Simulation summary

At the DFT-PBEsol level, Se on O's site in rutile SnO2 in P42/mnm (neutral, Se relaxed off the site) shows a closest Se···Sn contact distance among Sn atoms adjacent to Se or to its site before relaxation of 2.40 Å, a radial force constant for the shortest Se–Sn contact (counting Sn atoms neighbouring Se or its unrelaxed site) of 13.9 eV/Å², a selenium–tin separation (2nd–3rd closest Sn atoms neighbouring Se or its initial position) of 2.45 Å, a spring constant for stretching between selenium and each of the 2nd through 3rd closest tin atoms adjacent to it or to its initial position of 11.7 eV/Å², a closest Se···O contact distance among O atoms adjacent to Se or to its site before relaxation of 2.93 Å and a radial force constant for the shortest Se–O contact (counting O atoms neighbouring Se or its unrelaxed site) of 2.8 eV/Å².